Calculated properties

We ran HSE06 ΔSCF on r2SCAN+rVV10 geometries on a surface Mg atom (bonded to 5 O, and to N of the adsorbate; 0.2 Å above the adsorbate-free surface's top heavy atom; one of 3 alike) beside intact adsorbed Hf(NMe2)4 on bare (100) face of MgO (adsorption density 0.71 nm⁻²) (remark: its lab check passed, but had no case like this; its calibration, in a metal, may not carry over) and found that its Mg 2p3/2 binding energy (referenced to the vacuum level of the adsorbate-free surface, calibrated to one measured line) is 53.57 eV.